First-principles data

Calculations on an O atom occupying a N lattice site (O_{N}) (site 6 of 7) in HfTi3Cr3N7 [I4mm, #107] (7.14% O-doped) with r2SCAN meta-GGA (remark: not the ground state) yield an electronic density of states near the Fermi level (within about 0.4 eV) of 0.358 states/eV per atom, a DOS spin polarization near EF of 11.78 %, a net spin magnetic moment per cell of 16.92 μB and a largest local magnetic moment (spin contribution) of 2.749 μB. Calculations on Ca2Pd4AlGe3 [P-4m2, #115] with HSE06 hybrid DFT yield an electronic density of states near the Fermi level (within about 0.4 eV) of 0.405 states/eV per atom.